crystal  system  method  remark  result
bare buckled-dimer Si(100)-p(2×2) surface  band of the Si-Si stretch of Si bonded to three C and Si (mixed with the motion of the slab's own bonds; one mode per cell) at the reacting site after the step SiMe3(NMe2) → SiMe3* + NMe2*, 1.2 nm² cell  r²SCAN+rVV10  the product may have lower forms  harmonic wavenumber 455 cm-1; harmonic wavenumber with D in place of H 445 cm-1
the gas-phase protolysis Ti(CH3CH(CH3)O)4 + HCl → Ti(CH3CH(CH3)O)3Cl + CH3CH(CH3)OH  -  ωB97X-D3(BJ)  -  Ti-O distance (reacting bond in the first reactant) 1.80 Å; Ti-O Mayer bond order (reacting bond in the first reactant) 0.97; Hirshfeld charge on the Ti in the first reactant 0.60 e; H-Cl distance (reacting bond in the second reactant) 1.28 Å; H-Cl Mayer bond order (reacting bond in the second reactant) 0.99
lone Sb ad-atom directly on InP(110), with no layer in between  -  transition-state theory on HSE06//r²SCAN+rVV10 with r²SCAN+rVV10's prefactor  the same calculation in r2SCAN+rVV10 missed its lab check on barriers  rate per path of hopping in the second easiest direction (25 °C) 7.2e-05 s⁻¹; rate per path of hopping in the second easiest direction (100 °C) 0.16 s⁻¹; rate per path of hopping in the second easiest direction (250 °C) 1000 s⁻¹; rate per path of hopping in the second easiest direction (400 °C) 130000 s⁻¹
Bi(C₂H₄NO₂)₂(H₂O)₃⁺ (aq)  roughly pentagonal bipyramidal, singlet, ligand bound by 2 amine N and 2 carboxyl O; ligand, in any protonation state: glycinate  B3LYP-D4/C-PCM with no outer waters  -  highest harmonic wavenumber 3837 cm-1